{"compound": "Hg₆Sb₃As", "space_group": "#166", "method": "r2SCAN+rVV10", "calculated electronic band gap [eV]": 0.00}
{"compound": "Ti₂HfCN₂", "space_group": "#44", "system": "-1% uniaxial strain along [100]", "method": "PBE", "calculated electronic band gap [eV]": 0.00}
{"compound": "Ga₅AlN₆", "space_group": "#157", "system": "+4.5% biaxial strain in the (0001) plane", "method": "HSE06@PBE", "calculated electronic band gap [eV]": 2.87}
{"compound": "hexagonal-diamond Ge", "space_group": "P63/mmc", "system": "-2.25% uniaxial strain along [11-20]", "method": "GFN1-xTB (tight binding)", "calculated electronic band gap [eV]": 0.00}
{"compound": "InAl₃O₆", "space_group": "#146", "system": "on the lattice of GaAl3O6", "method": "HSE06", "calculated electronic band gap [eV]": 5.98}
{"compound": "HgZnS₂", "space_group": "#156", "system": "at 2 GPa", "method": "PBE0@PBE", "calculated electronic band gap [eV]": 1.96}
{"compound": "antimony telluride (Sb₂Te₃)", "space_group": "#166", "system": "-2% biaxial strain in the (0001) plane", "method": "HSE06", "calculated electronic band gap [eV]": 0.00, "experiment": "unstrained Sb2Te3 (R-3m): band gap = 0.3 eV (300 K)"}
{"compound": "hexagonal InGaO₃", "system": "-2% biaxial strain in the (0001) plane", "method": "HSE06@PBE", "calculated electronic band gap [eV]": 3.34, "experiment": "unstrained InGaO3 (β-Ga2O3 type, C2/m): band gap = 3.3 eV (approximate)"}